Simulation summary

[PBE] In2GaAs2Sb (P3m1), Si substituting for As (next to 4 In), 1 in 8: substitution energy = 1.1 eV
[PBE+D3(BJ)] MgPbO2 (P4mm), neutral Pb vacancy, 32-atom cell: mean outward shift of the defect site's first shell of neighbours = 0.557 Å, largest shift of a host atom = 1.049 Å
[PBEsol] rutile VO2 (P42/mnm), neutral N interstitial, 24-atom cell, O-rich: defect formation energy = 3.6 eV
[PBEsol] PdSeS (P2_12_12_1, No. 19), (010) face, 11.5-Å-thick slab: work function = 4.6 eV
[PBEsol] GaAlIn2Cd2O8 (R3m, No. 160): mean electron mass = 0.18 m_e
[HSE06@PBE] ordered Sn0.5Si0.5O2 (C222_1, No. 20), neutral interstitial H (H_i), cell size N_atoms = 24: computed gap between filled and empty levels = 1.282 eV, net spin moment of the cell = 1 μB, largest spin moment on one atom = 0.258 μB
[PBE] δ3-molybdenum mononitride, neutral vacancy on the Mo sublattice (V_Mo) (site 1 of 2), supercell of 32 atoms, under nitrogen-rich conditions (remark: doubtful): defect formation energy = 0.1 eV
[PET-OMAD-S+D3(BJ) (machine-learned potential)] In2PSb (P-4m2), Sn substituting for Sb, 1 in 8: substitution energy = 0.7 eV
[PBE] cobalt disilicide (CoSi2), film, in (110) orientation,, approximately 8 Å thick, with Cu on the outermost Si sites: density of states within about 0.2 eV of the Fermi level = 0.732 states/eV per atom, spin polarisation near the Fermi level = -8.69 %, largest spin moment on one atom = 0.388 μB
[PBE] Ni2SrAs2 (I4/mmm, No. 139), neutral vacancy on the As sublattice (V_As), (001) biaxial strain ε = +1.2% (indexed on the ordered crystal's axes), 25 atoms per cell: mean outward shift of the defect site's first shell of neighbours = 0.565 Å, largest shift of a host atom = 0.572 Å
[Stillinger-Weber (force field)] CdZn2SSe2 (P1, No. 1): bulk modulus = 69 GPa
[PET-OMat-S+D3(BJ) (machine-learned potential)] Mo4S4Se3Te (P3m1, No. 156), Ta-for-Mo substitution (Ta_Mo) (site 1 of 4), sublattice concentration 1/12: substitution energy = -0.3 eV
[PBE] L12 PtCu3, (111) face, 6.4-Å-thick slab (remark: doubtful: the k-mesh, or the interpolation on it, may be too coarse): work function = 5.1 eV
[r2SCAN] ThCr2Si2-type BaRu2As2 (I4/mmm), P substituting for As, 1 in 10: density of states within about 0.4 eV of the Fermi level = 0.369 states/eV per atom
[revPBE] AuPd2 (Cmcm, No. 63), (001) face, 5.9-Å-thick slab (remark: doubtful: it includes the strain energy of another functional's geometry): surface energy = 1.2 J/m2
[PBE] GaNaK2P2 (C2/c, No. 15), neutral vacancy on the Na sublattice (V_Na), cell size N_atoms = 24: largest spin moment on one atom = 0.097 μB